{"formula": "AgO₃PSZn", "sg": "P1", "xc": "DFT-HSE06", "CBM effective mass [m0]": 0.37}
{"formula": "ordered Mg₀.₆Zn₀.₄S₀.₂Se₀.₈", "sg": "C2", "xc": "AK13", "CBM effective mass [m0]": 0.36}
{"formula": "ZrS", "sg": "P4/nmm", "case": "Li substituting for Zr, 6.25% Li", "xc": "DFT-PBEsol", "N(E) within ~0.4 eV of E_F [states/eV per atom]": 0.546}
{"formula": "CoRhSi₂Sr₂", "sg": "P4̄m2", "xc": "MACE-MPA-0 (machine-learned potential)", "incompressibility [GPa]": 39}
{"formula": "InGa2Al5N8", "sg": "Pmm2", "case": "neutral Ga-on-Al antisite (site 4 of 4), 32-atom cell, from the pure elements", "xc": "AM05", "remark": "doubtful: it includes the strain energy of another functional's geometry", "E_form [eV]": 2.35}
{"formula": "rhombohedral La2MnNiO6", "sg": "R-3", "observed": "La2MnNiO6 (double perovskite): ordered moment = 3 μB (ceramic, for Mn, neutron diffraction)", "xc": "PBEsol+SOC", "maximum site-projected spin moment [μ_B]": 2.847, "largest magnitude of the atomic orbital moment μ_L [μ_B]": 0.131}
{"formula": "Sr2Ag2In", "sg": "C2/c", "xc": "r2SCAN+D4", "N(E) within ~0.2 eV of E_F [states/eV per atom]": 0.598}
{"formula": "HfIr₂Sc (110)", "sg": "P4/mmm", "case": "6.6 Å slab", "xc": "HISS", "computed E_gap [eV]": 0.00}